ZrHf$_{3}$CN$_{3}$ (space group Pmm2), biaxially strained by -2% in the (001) plane; PBEsol; mean atomic volume 11.4 Å^3/atom
Sr2NbTiO6 (space group P4/mmm), +2% uniaxial strain along [001], other dimensions held; optB86b-vdW; near-Fermi-level density of states (DOS, window half-width ≈ 0.2 eV) 0.208 states/eV per atom